| formula | space group | method | remark | bulk modulus [GPa] |
|---|---|---|---|---|
| Cd₂Hg₂Mg₅ZnSe₁₀ | Pm, No. 6 | PET-OMAD-S (machine-learned potential) | - | 48 |
| CePtZn | Pnma, No. 62 | PET-OMat-S (machine-learned potential) | - | 91 |
| YCu2Zn | Pnma | MACE-MPA-0 (machine-learned potential) | - | 80 |
| HfZrTi₆Mn₄ | I4/mmm, No. 139 | r²SCAN | - | 143 |
| Sn2GeTe4 | C2/m | PET-OMAD-S (machine-learned potential) | - | 41 |
| Y₂GaSnGe | Cm, No. 8 | GGA-PBEsol | - | 75 |
| TiRuPtSn | Imm2 | MACE-MPA-0 (machine-learned potential) | - | 197 |
| Bi₄Te₄SeS | P2/m, No. 10 | GFN1-xTB (tight binding) | doubtful: it relaxed to a cell whose proportions differ from the given one's by over 8% | 59 |